At the HSE06, with r²SCAN's spin-orbit correction level, Ag₄(SO₄)Te (P2₁3) shows a computed bandgap of the PV cell absorber of 1.77 eV.